Computed values

amorphous 1:2:1 indium-gallium-zinc oxide, Ga atom (bonded to 4 O; 2.52 Å from the defect) at interstitial H (charge -1; as a hydroxyl; nearest metals Ga at 2.5 Å, Ga at 2.6 Å, Ga at 2.9 Å, Ga at 3.0 Å and Zn at 3.2 Å) by r2SCAN (remark: such values missed their lab check; a learned potential made the glass; metals trap two of the electrons, and in HSE06 such forms are almost never as stable as charge +1) -> ⁷¹Ga quadrupole coupling constant (C_Q) 16.9 MHz, EFG tensor asymmetry 0.48
gaseous Zr(SMe)4⁻, doublet, anion of: tetrakis(methanethiolato)zirconium by ωB97X-D3(BJ) -> vibrational zero-point energy 4.220 eV
fluorinated m-HfO₂(-111) with 18.3 F/nm², reaction HfBr* + F* + SiBr4(g) → HfBr2* + SiFBr3(g) at a top Hf atom (originally bonded to already come out onto the surface, 6.3 Å from its site, and has 6 F), in a rebuilt form of the surface, 1.31 nm² cell by ωB97M-V//r2SCAN+rVV10 (remark: not checked against measurements; the surface has many rebuilt forms, and lower ones may exist; the surface is metastable, as it has a lower form) -> ΔE of ligand uptake -0.29 eV
Al (space group Fm-3m), under a constant hydrostatic tension of 2 GPa, in tension along [100], other stresses relaxed, stress and strain counted from the hydrostatic state by r2SCAN (remark: past the first instability in r2SCAN) -> smallest aluminum–aluminum separation at maximum stress between atoms that were neighbours at zero strain 2.73 Å, length of the longest original Al–Al bond at the stress maximum 3.25 Å
gas-phase dissociation Mo(NtBu)2Cl → Mo(NtBu)Cl + NtBu by B2GP-PLYP-D3(BJ)//ωB97X-D3(BJ) (remark: not checked against measurements; spin-contaminated) -> energy required to break the bond at T = 0 K 4.87 eV
gas-phase dissociative ionization e⁻ + AsH2(tBu) → AsH2 + tBu⁺ + 2 e⁻ by ωB97M-V//ωB97X-D3(BJ) (remark: not checked against measurements) -> thermochemical onset at 0 K 8.99 eV
thermal ALD of Mo on Mo(321) using Cp2MoH2 followed by NH₃, doses: 10 Pa for 2 s then 100 Pa for 10 s, with 5 s purges by a mean-field microkinetic model on rev-vdW-DF2 (worse than guessing on published processes) (remark: this model missed its lab check; every site acts as a step edge in the model; the precursor already loosens a ligand as it lands; the model has no sink for the precursor's carbon, so any that stays limits growth; saturation is unsure, as dense layers rebuild the surface; no growth of Mo, with solid C favoured; that may be false, as this functional puts deposition too far uphill) -> net number of Mo atoms deposited per unit area per cycle at 100 °C 0.00 atoms/nm², net number of Mo atoms deposited per unit area per cycle at 200 °C 0.00 atoms/nm², net number of Mo atoms deposited per unit area per cycle at 300 °C 0.00 atoms/nm², net number of Mo atoms deposited per unit area per cycle at 400 °C 0.00 atoms/nm²
HfO₂(-111) (monoclinic, hydroxylated, 2.3 terminal OH nm⁻² + 2.3 bridging OH nm⁻²), surface O atom (bonded to Hf, and to Hf of the adsorbate; accepting an H bond from O; level with the adsorbate-free surface's top heavy atom) beside the adsorbed product of the step O-Hf(NMe2)3* → O-HfH(NMe2)2* + MeN=CH2 (earlier: Hf(NMe2)4 binds at O-H and loses NMe2 as HNMe2), coverage 0.76 per nm² by r2SCAN+rVV10 (remark: the product may have lower forms) -> r(O-Hf) 2.07 Å, surface–adsorbate O–Hf bond length 1.90 Å, H-bond distance as acceptor, measured to the H on the donor O 2.01 Å
antipolar Pbca-HfO₂ with 50% Zr on the cation sublattice and sequential dopant filling of adjacent (010) cation planes (indexed in the polar cell), stress-free, Hf16Zr16O64 cell by PBEsol -> min(a_pc, b_pc, c_pc) 5.007 Å, length of the middle pseudocubic axis 5.058 Å, maximum pseudocubic lattice parameter 5.233 Å
the gas-phase ion-pair formation e⁻ + GaH2Br → GaH2⁺ + Br⁻ + e⁻ by B2GP-PLYP-D3(BJ)//ωB97X-D3(BJ) (remark: not checked against measurements) -> thermochemical onset at 0 K 7.69 eV
Si + Ca system (two neutral atoms in free space), lowest electronic state found, relative to the separate atoms by scalar-relativistic r2SCAN (remark: not checked against measurements) -> interaction energy at a separation of 1.6 Å 6.314 eV, interaction energy at a separation of 1.8 Å 2.737 eV, interaction energy at a separation of 2 Å 0.741 eV, interaction energy at a separation of 2.2 Å -0.555 eV, interaction energy at a separation of 2.4 Å -1.523 eV
O vacancy in amorphous In–Ga–Zn–O with a cation ratio In:Ga:Zn of 1:3:2, 168-atom sample no. 7, Fermi level at the conduction band minimum, against ½O2 by HSE06 (relaxed in HSE06) (remark: a learned potential made the glass; not checked against measurements; the highest saddle's energy is only estimated) -> formation energy of the most stable site plus percolation barrier for migration, charge +2 4.75 eV
Al(CH₃CH(CH₂)CH₃)2(ad) + RhCl(CO)₂(ad) → Al(CH₃CH(CH₂)CH₃)2Cl(ad) + Rh(CO)₂(ad) on RhAl(110) (Al/Rh-terminated) by harmonic transition-state theory on rev-vdW-DF2 (remark: this method missed its lab check on barriers; an adsorbate has partly split) -> log₁₀(k_−1/s⁻¹), reverse step, per site with θ = 1 for each reacting adsorbate, T = 300 °C 2.5
wurtzite AlN with Zn on 8.33% of the cation sites and Si on 8.33% of the cation sites, (0001) film at +3% biaxial strain, one quasi-random Al40Zn4Si4N48 cell by r2SCAN+rVV10 (remark: this method missed its lab check) -> basal-plane high-frequency permittivity ε_∞,11, 3 ∥ c 4.43, extraordinary component of the high-frequency dielectric tensor, E ∥ c 4.57
the reaction CH3C(O)O* → CH2C(O)O* + H* on Rh(111) by harmonic transition-state theory on optB88-vdW//rev-vdW-DF2 (remark: the same calculation in rev-vdW-DF2 missed its lab check on barriers) -> log10 k_fwd (s⁻¹) at 200 °C 1.9, log10 k_fwd (s⁻¹) at 300 °C 3.7, log10 k_fwd (s⁻¹) at 400 °C 5.0, log₁₀(k_−1/s⁻¹), reverse step, per site with θ = 1 for each reacting adsorbate, T = 300 °C 7.9
otherwise adsorbate-free Si(001)(2×1), band of the bend of GeH bonded to three Si (2 modes per cell) at the reacting site before the step H* + H* → H2(g) (at neighbouring atoms of two dimers in one row (Si-H and Ge-H)), 2.4 nm² cell by rev-vdW-DF2 (remark: not checked against measurements) -> integrated IR absorption intensity per cell, polarised along the surface normal 0.0 km/mol
W2N (fcc metal with ordered N in half of its octahedral holes)(001) / fcc Rh(111) junction, listed from the bottom up, matched at 5:15 surface cells, strained by up to 1.5%, each crystal's close-packed rows turned from the last one's by 4° by r2SCAN (remark: this method missed its lab check; an idealized interface; it has moments that may be an artifact) -> Rh-on-W₂N work of adhesion 4.15 J m⁻²
amorphous InGaZnO4 of low density (4.75 g/cm³), O atom (bonded to 2 Ga and 1 Zn at 1.81 to 1.98 Å), defect-free, quenched sample 5 by LAK on r2SCAN geometries (remark: such values missed their lab check; a learned potential made the glass) -> ¹⁷O quadrupolar coupling constant C_Q 4.92 MHz
surface reaction CHCCC_ads → CHC_ads + C2_ads on Al₃Ta(110), Al termination by harmonic transition-state theory on rev-vdW-DF2 (remark: this method missed its lab check on barriers) -> log10 k_fwd (s⁻¹) at 200 °C -3.7, log10 k_fwd (s⁻¹) at 300 °C -0.7, log10 k_fwd (s⁻¹) at 400 °C 1.3, log₁₀(k_−1/s⁻¹), reverse step, per site with θ = 1 for each reacting adsorbate, T = 300 °C 2.9
amorphous Al2O3 with 7.2 OH per nm², C atom (bonded to 2 H and 2 C) of intact adsorbed Si(nPr)Cl3, coverage 0.90 per nm² by HSE06 ΔSCF on r2SCAN+rVV10 geometries (remark: its lab check passed, but had no case like this; one small patch, and a learned potential made the glass; the surface is metastable, as it has a lower form; at best metastable, as a reacted form is lower; a bond of the surface opens) -> BE(C 1s) relative to E_vac of the surface prior to adsorption (single-line experimental calibration) 290.04 eV
(2×1)-reconstructed Ge(100) carrying one Cl on every dimer atom, etch step (*Ge)GeCl3 + Cl(g) → *Ge• + GeCl4(g) (Cl• breaking the last Ge-Ge back bond; once the site has reacted with 2 Cl2), 1.28 nm² cell by RPBE//r2SCAN+rVV10 (remark: not checked against measurements; includes the strain of a crowded layer) -> desorption energy of the product molecule -0.21 eV
WSi₂ (space group I4/mmm), random substitution of silicon by carbon, 3.2 per 100 lattice sites, or 5% of the Si sites, atoms at rest, averaged over directions by r2SCAN + Kubo-Greenwood on PBEsol geometries (remark: not checked against measurements; over 15% unsure, as the sampled cells differ; the extrapolation to zero broadening is over 20% unsure; the cells have too few levels near the Fermi level for a sure extrapolation; the host has few or slow carriers, so it may be off severalfold; many defects may have changed form on relaxing) -> residual (zero-temperature) resistivity 24.2 μΩ cm, residual resistivity per unit defect concentration 7.6 μΩ cm per % of sites
gaseous Hf(NEtMe)(OMe)3 by PBE0-D3(BJ) -> coordination bond length Hf-N, central atom to ligand 2.044 Å, coordination bond length Hf-O, central atom to ligand 1.915 Å, central Hf atomic charge from intrinsic atomic orbitals 1.52 e, q_Bader(Hf), central atom 2.63 e
Al + Ag system (two neutral atoms in free space), lowest electronic state found, relative to the separate atoms by scalar-relativistic Hartree-Fock (remark: not checked against measurements) -> interaction energy at a separation of 1.8 Å 3.275 eV, interaction energy at a separation of 2 Å 1.239 eV, interaction energy at a separation of 2.2 Å 0.180 eV